Calculated properties

polar orthorhombic (Pca21) Hf₀.₅Zr₀.₅O₂ with Ba on 3.12% of the cation sites and compensating vacancies on 1.56% of the O sites, on a (111) polar-phase template at +1% epitaxial strain, in its own energetically favored orientation, one Zr₁₆Hf₁₅BaO₆₃ quasirandom configuration | r²SCAN+rVV10 | mean Bader charge of Ba 1.53 e | mean Bader charge of Hf 2.73 e | mean Bader charge of Zr 2.68 e | mean Bader charge of O -1.36 e